compound & system & theory & remark & energy difference from the wurtzite phase, E − E_wurtzite [meV per formula unit] \\
\hline
zb-GaN:Mg,Ti with Mg on 4.17% and Ti on 4.17% of cation sites & stress-free, one quasi-random Ga44Mg2Ti2N48 cell & DFT (LDA) & not checked against measurements & 21.8 \\
h-BN-like AlN constrained to flat layers with 33.3% cation-site Sc forming continuous columns along [0001] & stress-free, Al32Sc16N48 cell & HSE06 on r²SCAN+rVV10 geometries & not checked against measurements & 104.1 \\
nonpolar layered hexagonal AlN in which the layers are held flat and scandium substitutes for 41.7% of the cations by filling neighboring basal layers in sequence & stress-free, Al28Sc20N48 cell & DFT (r2SCAN) & not checked against measurements & 19.2 \\
O-doped zinc-blende Al0.83Sc0.17N with 12.5% anion substitution and compensating cation vacancies on 4.17% of cation sites & stress-free, one quasi-random Al38Sc8N42O6 cell & DFT-PBEsol & not checked against measurements & 66.0 \\
zinc blende Zn0.67Mg0.33O with Ga on 12.5% of the cation sites and compensating vacancies on 6.25% of the cation sites & stress-free, one quasi-random Zn23Mg16Ga6O48 cell & DFT-PBEsol & not checked against measurements & 37.8 \\
Ga-substituted Al0.75Sc0.25N in the zinc blende structure, with a Ga cation site fraction of 33.3% & stress-free, one quasi-random Al20Ga16Sc12N48 cell & DFT (LDA) & not checked against measurements & 72.4 \\
layered hexagonal (held flat) AlN with Sc on 37.5% of the cation sites & stress-free, one quasi-random Al30Sc18N48 cell & DFT (LDA) & not checked against measurements & 11.7 \\
Lu-substituted Al0.75Sc0.25N in the zinc blende structure, with a Lu cation site fraction of 4.17% & stress-free, one quasi-random Al34Sc12Lu2N48 cell & DFT (r2SCAN) & not checked against measurements & 111.3 \\
La-substituted Al0.75Sc0.25N in the zinc blende structure, with a La cation site fraction of 4.17% & stress-free, one quasi-random Al34Sc12La2N48 cell & DFT (r2SCAN) & not checked against measurements & 111.3 \\
B1-phase Al0.75Sc0.25N with Ge occupying 6.25% of the cation sites and 2.08% of the cation sites vacant for charge compensation & stress-free, one quasi-random Al32Sc12Ge3N48 cell & DFT-PBEsol & the same calculation in r2SCAN+rVV10 missed its lab check & 97.9 \\
Y-substituted AlN in the zinc blende structure, with an Y cation site fraction of 33.3% & stress-free, one quasi-random Al32Y16N48 cell & r²SCAN+rVV10 & not checked against measurements & 99.2 \\
layered hexagonal phase of Al0.75Sc0.25N with an indium cation fraction of 4.17%, constrained to stay flat & stress-free, one quasi-random Al34Sc12In2N48 cell & r²SCAN+rVV10 & not checked against measurements & 141.4 \\
rock salt GaN with Zn on 16.7% of the cation sites and Ta on 8.33% of the cation sites & stress-free, one quasi-random Ga36Zn8Ta4N48 cell & HSE06 on r²SCAN+rVV10 geometries & the same calculation in r2SCAN+rVV10 missed its lab check & 733.2 \\
(Mg, Ta) co-doped layered hexagonal AlN with 8.33% Mg and 4.17% Ta on the cation sites, layers held flat & stress-free, one quasi-random Al42Mg4Ta2N48 cell & DFT-PBEsol & not checked against measurements & 133.1 \\
Gd-substituted Al0.83Sc0.17N in the zinc blende structure, with a Gd cation site fraction of 16.7% & stress-free, one quasi-random Al32Sc8Gd8N48 cell & DFT-PBEsol & not checked against measurements & 92.9 \\
layered hexagonal (held flat) Ga0.75Sc0.25N with Gd on 8.33% of the cation sites & stress-free, one quasi-random Ga32Sc12Gd4N48 cell & DFT-PBEsol & not checked against measurements & 207.4 \\
Yb-substituted GaN in the zinc blende structure, with an Yb cation site fraction of 8.33% & stress-free, one quasi-random Ga44Yb4N48 cell & HSE06 on r²SCAN+rVV10 geometries & not checked against measurements & 30.3 \\
zinc blende GaN with Sb on 8.33% of the cation sites & stress-free, one quasi-random Ga44Sb4N48 cell & DFT (r2SCAN) & not checked against measurements & 18.0 \\
layered hexagonal phase of ZnO with a strontium cation fraction of 4.17%, constrained to stay flat & stress-free, one quasi-random Zn46Sr2O48 cell & HSE06 on r²SCAN+rVV10 geometries & not checked against measurements & 137.6 \\
zb-AlN:Mg,Ti with Mg on 4.17% and Ti on 4.17% of cation sites & stress-free, one quasi-random Al44Mg2Ti2N48 cell & DFT (r2SCAN) & not checked against measurements & 62.2 \\
Y-substituted AlN in the zinc blende structure, with an Y cation site fraction of 8.33% & stress-free, one quasi-random Al44Y4N48 cell & DFT (LDA) & not checked against measurements & 85.6 \\
halite-type AlN with indium replacing 16.7% of the host cations & stress-free, one quasi-random Al40In8N48 cell & DFT (LDA) & the same calculation in r2SCAN+rVV10 missed its lab check & 401.5 \\
halite-type AlN with chromium replacing 16.7% of the host cations & stress-free, one quasi-random Al40Cr8N48 cell & HSE06 on r²SCAN+rVV10 geometries & the same calculation in r2SCAN+rVV10 missed its lab check; an electronic state is unsure & 4.7 \\
layered hexagonal (held flat) Ga0.75Sc0.25N with Y on 2.08% of the cation sites & stress-free, one quasi-random Ga35Sc12YN48 cell & r²SCAN+rVV10 & not checked against measurements & 257.8 \\
halite-type Al0.67Sc0.33N with boron replacing 16.7% of the host cations & stress-free, one quasi-random Al24Sc16B8N48 cell & DFT (LDA) & the same calculation in r2SCAN+rVV10 missed its lab check & 65.2 \\
rock salt Zn0.67Mg0.33O with Be on 8.33% of the cation sites & stress-free, one quasi-random Zn28Mg16Be4O48 cell & DFT (r2SCAN) & the same calculation in r2SCAN+rVV10 missed its lab check & 113.3 \\
zb-AlN:Zn,Ta with Zn on 33.3% and Ta on 16.7% of cation sites & stress-free, one quasi-random Al24Zn16Ta8N48 cell & r²SCAN+rVV10 & not checked against measurements & 48.1 \\
rock salt AlN with Mg on 8.33% of the cation sites and Hf on 8.33% of the cation sites & stress-free, one quasi-random Al40Mg4Hf4N48 cell & DFT-PBEsol & the same calculation in r2SCAN+rVV10 missed its lab check & 129.7 \\
layered hexagonal polymorph of AlN (kept unbuckled) with scandium on 50% of all metal sites and every other basal plane left dopant-free & stress-free, Al24Sc24N48 cell & DFT (r2SCAN) & not checked against measurements & 81.6 \\
rock salt AlN with La on 8.33% of the cation sites & stress-free, one quasi-random Al44La4N48 cell & DFT (r2SCAN) & the same calculation in r2SCAN+rVV10 missed its lab check & 522.7 \\
halite-type AlN with indium replacing 8.33% of the host cations & stress-free, one quasi-random Al44In4N48 cell & r²SCAN+rVV10 & this method missed its lab check & 396.9 \\
halite-type Al0.83Sc0.17N with lanthanum replacing 8.33% of the host cations & stress-free, one quasi-random Al36Sc8La4N48 cell & DFT (LDA) & the same calculation in r2SCAN+rVV10 missed its lab check & 228.1 \\